1. ordered ZnTe0.2Se0.8 in I-4m2, no. 119: HSE net spin moment 0.00 Bohr magnetons per atom
2. Pb3TiO6 in Cmc21, no. 36: r2SCAN+rVV10 calculated density 8.36 g cm⁻³, energy relative to the most stable decomposition products 113 meV per atom, cohesion energy 4.90 eV per atom
3. NaTl3F6 in Fm-3m, no. 225: r²SCAN B_0 42 GPa
4. zincblende MgSe: r²SCAN shear modulus 18 GPa, Young's modulus 47 GPa